a free-standing (011) film of 8 cation layers cut from polar orthorhombic (Pca21) HfO2, polar axis c, with 2 × (O replaced by 2 F) on each face per 37 Å² cell / r²SCAN+rVV10 (remark: not checked against measurements; the bare film is only metastable) / change in ionization potential relative to the bare film (from the bulk VBM, averaged over both surfaces) 3.42 eV
slab model of the orthorhombic Pca21 ZrO₂ (010) surface (free-standing, 6 cation layers), c as the polar axis, uptake of 1 NH₃ per surface in a 27 Å² cell / r²SCAN+rVV10 (remark: not checked against measurements; the bare film is only metastable; sensitive to the arrangement of H) / change in ionization potential relative to the bare film (from the bulk VBM, averaged over both surfaces) -1.98 eV
slab model of the antipolar orthorhombic Pbca Hf₀.₅Zr₀.₅O₂ (210) surface (free-standing, 8 cation layers), indices defined for lattice constants 10.0, 5.2, 5.1 Å, hafnium and zirconium occupying alternate planes, double-sided adsorption with 6 H₂O per side in a 73 Å² cell / one-shot HSE06 on r²SCAN+rVV10 orbitals and geometries (remark: not checked against measurements; sensitive to the arrangement of H) / change in ionization potential relative to the bare film (from the bulk VBM, averaged over both surfaces) 0.08 eV